As4Au4Co4LaY (Pm, #6), +2% uniaxial strain along [100] | DFT-LDA | density of states within about 0.4 eV of the Fermi energy: 0.774 states/eV per atom | spin polarisation near the Fermi level: -7.20 % | max. atomic spin moment ms: 0.233 Bohr magnetons
C2TaV (P2/m, #10) | DFT-LDA | density of states within about 0.4 eV of the Fermi energy: 0.443 states/eV per atom
O8TaV3 (Pmmm, #47), on the lattice of TaNb3O8 | DFT-LDA | density of states within about 0.4 eV of the Fermi energy: 0.574 states/eV per atom | spin polarisation near the Fermi level: 85.01 % | max. atomic spin moment ms: 1.571 Bohr magnetons
C7Ge3Si2 (Cm, #8), +2.4% biaxial strain in the (100) plane | r²SCAN | density of states within about 0.4 eV of the Fermi energy: 0.175 states/eV per atom
AsPd3 (I-4, #82), -1% biaxial strain in the (001) plane | r²SCAN | density of states within about 0.4 eV of the Fermi energy: 0.410 states/eV per atom | E_strain: 1.155 meV atom⁻¹ | average in-plane stress (σxx + σyy)/2 (tensile > 0): -1.206 GPa
HfNb5N6 (P-6m2) | DFT-LDA | density of states within about 0.4 eV of the Fermi energy: 0.243 states/eV per atom
ordered W0.5Mo0.5N (C2/m, #12) | vdW-DF-cx | density of states within about 0.4 eV of the Fermi energy: 0.442 states/eV per atom
Ta2C (Pbcn) | GGA-PBEsol | density of states within about 0.4 eV of the Fermi energy: 0.363 states/eV per atom
Co3NiSi8 (I4/mmm, #139), +0.75% uniaxial strain along [110] | GGA-PBE | density of states within about 0.4 eV of the Fermi energy: 0.279 states/eV per atom | E_strain: 0.481 meV atom⁻¹ | uniaxial tensile stress (negative in compression): 1.435 GPa
Ni2PdSi4Zr (Pm, #6), +4.5% biaxial strain in the (001) plane | GGA-PBE | density of states within about 0.4 eV of the Fermi energy: 0.439 states/eV per atom
Pt4S3Se3Te2 (Pm, #6), +4.5% uniaxial strain along [100], other dimensions held | vdW-DF-C09 (remark: doubtful) | density of states within about 0.4 eV of the Fermi energy: 0.252 states/eV per atom
WSnS4 (Imma), -1% biaxial strain in the (001) plane | GGA-PBEsol | density of states within about 0.4 eV of the Fermi energy: 0.391 states/eV per atom | E_strain: 1.208 meV atom⁻¹ | average in-plane stress (σxx + σyy)/2 (tensile > 0): -0.846 GPa